First-principles data

polar orthorhombic (Pca21) HfO2 with La on 3.12% of the cation sites and V on 3.12% of the cation sites, stress-free, one quasi-random Hf30LaVO64 cell, uniform polarization reversal with the polar and spacer layers swapping roles / DFT (r2SCAN) (remark: not checked against measurements; another path to the same state is lower) / switching barrier E<sub>b</sub>: 42.1 meV per formula unit